First-principles data

HSE06 ΔSCF on r2SCAN+rVV10 geometries gives a surface Ga atom (bonded to 3 O, and to Cl of the adsorbate; 0.2 Å below the adsorbate-free surface's top heavy atom; one of 2 alike) beside reacted AlCl3 (split into AlCl2 (on Ga and O) and Cl (on Ga)) on clean β-Ga2O3(010) surface (adsorbed at a surface density of 0.73 × 10¹⁴ per cm²) (remark: its lab check passed, but had no case like this; the surface is metastable, as it has a lower form; other products may be lower) a ΔEB(Ga 2p3/2) relative to the substrate line of 0.12 eV.